DFT results

Task: estimate the PBEsol result for orthorhombic Sn<sub>3</sub>SiSe<sub>6</sub>O<sub>2</sub> (#21).
Answer: formation energy -0.5 eV per atom

Q: What does PET-OMAD-S (machine-learned potential) give for tetragonal ZrTa<sub>4</sub>C<sub>5</sub> (#139)?
A: The formation energy is -0.8 eV per atom.